crystal & symmetry & method & remark & static dielectric constant \\
\hline
Ca$_3$Ta$_4$O$_{12}$F$_2$ & R$\bar{3}$m & r²SCAN & has imaginary modes & 97.9 \\
SrAs & P$\bar{6}$m2 & r²SCAN and r²SCAN+rVV10 & - & 12.4 \\